We ran r²SCAN on NbMo4 [Fmmm] and found that its electronic density of states near the Fermi level (within about 0.4 eV) is 0.505 states/eV per atom and its largest normal-mode wavenumber at the simulation cell's Brillouin-zone center is 267.9 cm-1. When NbAu2Ga [Cmmm] is calculated with HSE, the electronic density of states near the Fermi level (within about 0.4 eV) is 0.405 states/eV per atom. When famatinite-type Cu3AsSe4 is calculated with TM, the electronic density of states near the Fermi level (within about 0.4 eV) is 0.341 states/eV per atom. When AlSe [Immm] is calculated with HSE, the electronic density of states near the Fermi level (within about 0.4 eV) is 0.357 states/eV per atom. We ran r²SCAN on Ti2V4CN5 [P3m1] and found that its electronic density of states near the Fermi level (within about 0.4 eV) is 0.372 states/eV per atom, its spin polarisation near the Fermi level is 4.41 % and its maximum local spin moment is 0.504 Bohr magnetons. We ran HSE on Y5C [C2/m] and found that its electronic density of states near the Fermi level (within about 0.4 eV) is 0.949 states/eV per atom. When K3RbF8 [Immm] is calculated with r²SCAN (remark: doubtful: the average over energy may be far from the value at the Fermi level itself, and can even change the other way), the electronic density of states near the Fermi level (within about 0.4 eV) is 0.885 states/eV per atom. When In6N2AsPSb2 [Cm] is calculated with HSE, the electronic density of states near the Fermi level (within about 0.4 eV) is 0.132 states/eV per atom and the E_mix (ref. In3NAsSb and In3NPSb, both P3m1) is 0.488 meV/atom. When ordered TaSnS3.5Se0.5 [P3m1] (under uniaxial strain of +1.5% in the [11-20] direction, other dimensions fixed) is calculated with rVV10, the electronic density of states near the Fermi level (within about 0.4 eV) is 0.361 states/eV per atom, the energy relative to the unstrained structure is 2.007 meV/atom and the uniaxial stress (tension positive) is 1.869 GPa. When Mo2RuIr5Al4 [I4/mmm] is calculated with GGA-PBEsol, the electronic density of states near the Fermi level (within about 0.4 eV) is 0.320 states/eV per atom. When Nb6InBi [Pm-3] is calculated with HSE, the electronic density of states near the Fermi level (within about 0.4 eV) is 0.892 states/eV per atom and the E_mix (ref. Nb3In and Nb3Bi, both Pm-3n) is 2.916 meV/atom. We ran MS-B86bl on IrPt4 [I4/m] and found that its electronic density of states near the Fermi level (within about 0.4 eV) is 1.331 states/eV per atom.